| Formula | Space group | Case | Functional | Remark | Result |
|---|---|---|---|---|---|
| TiTaAl6 | P4/mmm | -0.5% biaxial strain in the (001) plane | EAM (force field) | - | strain-induced change in total energy 0.147 meV/atom; mean in-plane stress (negative in compression) -0.286 GPa |
| Cd1 O6 Sn2 Zn1 | No. 146 | +3.38% shear strain between [1-100] and [0001] | PBE | - | strain-induced change in total energy 0.979 meV/atom; shear stress σs 0.720 GPa |
| chalcopyrite silver aluminium diselenide | - | +1.5% biaxial strain in the (110) plane | PET-MAD-S 1.6 (machine-learned potential) | - | strain-induced change in total energy 3.018 meV/atom; mean in-plane stress (negative in compression) 1.300 GPa |
| Pb1 Se1 Sn1 Te1 | No. 123 | +3.6% biaxial strain in the (001) plane, other dimensions held | WC | - | strain-induced change in total energy 31.90 meV/atom; mean in-plane stress (negative in compression) 4.189 GPa |
| C1 Ge1 Pb1 Sn1 | No. 156 | +1.5% biaxial strain in the (0001) plane | PBEsol | - | strain-induced change in total energy 3.902 meV/atom; mean in-plane stress (negative in compression) 1.880 GPa |
| 3C-SiC | F-43m | -1.2% uniaxial strain along [001] | PET-OMat-S (machine-learned potential) | - | strain-induced change in total energy 1.507 meV/atom; stress along the uniaxial loading direction (positive for tension) -3.804 GPa |
| MnO (manganous oxide) | No. 119 | +0.75% biaxial strain in the (001) plane | SevenNet-0 (machine-learned potential) | doubtful: it relaxed to a cell whose proportions differ from the given one's by over 8% | strain-induced change in total energy 0.374 meV/atom; mean in-plane stress (negative in compression) 0.555 GPa |
| B3 zinc monoxide | - | +1.6% uniaxial strain along [111], other dimensions held | PBE+D3(BJ) | - | strain-induced change in total energy 1.905 meV/atom; stress along the uniaxial loading direction (positive for tension) 3.446 GPa |
| Cu2 Ge1 Mg2 O8 Si1 | No. 44 | +3.6% biaxial strain in the (100) plane, other dimensions held | MACE-MPA-0 (machine-learned potential) | - | strain-induced change in total energy 30.34 meV/atom; mean in-plane stress (negative in compression) 12.26 GPa |
| Hf2ZrTiN4 | P2/m | +1% biaxial strain in the (001) plane | PET-OMAD-S (machine-learned potential) | - | strain-induced change in total energy 2.795 meV/atom; mean in-plane stress (negative in compression) 4.039 GPa |
| h-BN | P63/mmc | -3% uniaxial strain along [1-100] | rev-vdW-DF2 | - | strain-induced change in total energy 21.97 meV/atom; stress along the uniaxial loading direction (positive for tension) -26.32 GPa |
| alpha-trigermanium tetranitride | - | -0.8% biaxial strain in the (0001) plane | PET-OMAD-S (machine-learned potential) | - | strain-induced change in total energy 1.752 meV/atom; mean in-plane stress (negative in compression) -2.790 GPa |
| Ge3 Sn1 | No. 115 | -1% biaxial strain in the (100) plane | GFN1-xTB (tight binding) | - | strain-induced change in total energy 1.784 meV/atom; mean in-plane stress (negative in compression) -1.008 GPa |
| In2Al2As2SbP | Pm | +1% biaxial strain in the (100) plane | PBE | - | strain-induced change in total energy 1.375 meV/atom; mean in-plane stress (negative in compression) 0.809 GPa |
| Hf1 Li8 O6 | No. 148 | +3% biaxial strain in the (0001) plane, other dimensions held | PBEsol | - | strain-induced change in total energy 11.17 meV/atom; mean in-plane stress (negative in compression) 6.411 GPa |
| MoW3S2Se6 | - | sheet, +1.5% biaxial strain in its plane | Stillinger-Weber (force field) | - | strain-induced change in total energy 6.169 meV/atom; avg. in-plane σ2D (tension > 0) 2.079 N/m |
| Ge1 Si11 | No. 8 | +1.2% biaxial strain in the (001) plane | Tersoff (force field) | - | strain-induced change in total energy 3.005 meV/atom; mean in-plane stress (negative in compression) 1.961 GPa |
| Hf1 S2 Se2 Zr1 | No. 156 | +2.4% biaxial strain in the (0001) plane | PET-MAD-S 1.6+D3(BJ) (machine-learned potential) | - | strain-induced change in total energy 11.67 meV/atom; mean in-plane stress (negative in compression) 3.237 GPa |
| C5 Nb1 Ta2 Ti2 | No. 160 | -0.5% biaxial strain in the (0001) plane | PET-MAD-S 1.6 (machine-learned potential) | - | strain-induced change in total energy 0.776 meV/atom; mean in-plane stress (negative in compression) -2.266 GPa |
| N5 Nb2 Ti3 | No. 166 | +3.6% shear strain between [11-20] and [0001] | MACE-MPA-0 (machine-learned potential) | - | strain-induced change in total energy 8.022 meV/atom; shear stress σs 7.109 GPa |
| Ge3 Ni1 Pt2 Ti3 | No. 119 | +3.6% biaxial strain in the (001) plane, other dimensions held | PET-OMat-S (machine-learned potential) | - | strain-induced change in total energy 40.01 meV/atom; mean in-plane stress (negative in compression) 9.604 GPa |
| Ta2O5 (ditantalum pentoxide) | No. 65 | +3% shear strain between [010] and [100] | PET-OMat-S+D3(BJ) (machine-learned potential) | - | strain-induced change in total energy 0.514 meV/atom; shear stress σs 0.378 GPa |
| Al3 As4 In1 | No. 215 | -0.5% uniaxial strain along [110] | r2SCAN | - | strain-induced change in total energy 0.198 meV/atom; stress along the uniaxial loading direction (positive for tension) -0.532 GPa |
| Al1 Ga1 In2 N4 | No. 156 | +0.5% biaxial strain in the (0001) plane | GFN1-xTB (tight binding) | - | strain-induced change in total energy 0.185 meV/atom; mean in-plane stress (negative in compression) 0.778 GPa |
| SiGe | Pmma | +2.4% biaxial strain in the (100) plane, other dimensions held | PET-MAD-S 1.6 (machine-learned potential) | - | strain-induced change in total energy 13.61 meV/atom; mean in-plane stress (negative in compression) 4.046 GPa |
| Li1 S2 Sc1 | No. 156 | +1.5% biaxial strain in the (0001) plane | PBE+D3(BJ) | - | strain-induced change in total energy 2.086 meV/atom; mean in-plane stress (negative in compression) 1.148 GPa |
| Ge2 S1 Se3 | No. 5 | +1.6% uniaxial strain along [001] | r2SCAN | - | strain-induced change in total energy 0.503 meV/atom; stress along the uniaxial loading direction (positive for tension) 0.375 GPa |
| Mo2 S7 Te1 W2 | No. 156 | +2.25% biaxial strain in the (0001) plane | PET-OMAD-S+D3(BJ) (machine-learned potential) | - | strain-induced change in total energy 14.78 meV/atom; mean in-plane stress (negative in compression) 5.969 GPa |
| Bi2 Mn1 S4 | - | nanosheet, +1% biaxial strain in its plane | MACE-MPA-0 (machine-learned potential) | - | strain-induced change in total energy 1.373 meV/atom; avg. in-plane σ2D (tension > 0) 1.122 N/m |
| Hg4S2TeSe | P-4m2 | +1.2% biaxial strain in the (110) plane | CHGNet 0.3.0 (machine-learned potential) | - | strain-induced change in total energy 0.448 meV/atom; mean in-plane stress (negative in compression) 0.188 GPa |
| Cd1 O2 Zn1 | No. 26 | +3% uniaxial strain along [001] | LDA | - | strain-induced change in total energy 3.675 meV/atom; stress along the uniaxial loading direction (positive for tension) 3.109 GPa |
| In1 N5 Sc4 | No. 71 | -0.8% biaxial strain in the (010) plane | PBE | - | strain-induced change in total energy 2.083 meV/atom; mean in-plane stress (negative in compression) -3.230 GPa |